Task: estimate the PBEsol + dilute-defect thermodynamics with r²SCAN vibrations result for W_Si antisite paired with an Si interstitial in W5Si3 (pentatungsten trisilicide) (space group I4/mcm) (minimum-energy arrangement from the configurations searched) (remark: not checked against measurements).
Answer: log10 of the equilibrium defect concentration per lattice site at 400 °C in the stoichiometric crystal -34.8, log10 ceq (per lattice site) at 400 °C, Si-rich by 0.2 at.% -37.0 and log10 ceq (per lattice site) at 400 °C, W-rich by 0.2 at.% -33.7